Calculated properties

Pt5Pd2Zn (space group Pbam, #55)
functional: GGA-PBEsol
N(E) within ~0.4 eV of EF: 1.095 states/eV per atom